According to r2SCAN ΔSCF, the O–Sn complex (O(i)–Sn(Si)) in α-quartz SiO2 (space group P3_221, no. 154) (charge -2, atom: O with 2 Si at 1.81 to 1.90 Å, 1 Sn at 2.04 Å and 1 O at 2.25 Å, part of the defect) (remark: such values missed their lab check) has an O 1s core-level binding energy shift from the defect-free crystal of -3.80 eV, an initial-state component of the oxygen 1s XPS chemical shift, referenced to the defect-free host of -2.93 eV and a final-state relaxation contribution to the O 1s BE shift from the perfect-lattice value of -0.87 eV.
At the HSE06 ΔSCF on r2SCAN geometries level, the H–O complex (H(i)–O(As)) in zincblende GaAs (space group F-43m, no. 216) (charge +2, atom: O with 1 H at 0.98 Å and 2 Ga at 2.05 to 2.06 Å, part of the defect) (remark: such values missed their lab check; one k-point can split like atoms by about 0.3 eV) shows an O 1s core-level binding energy shift relative to substitutional O on the As site in charge state +1 of 1.69 eV.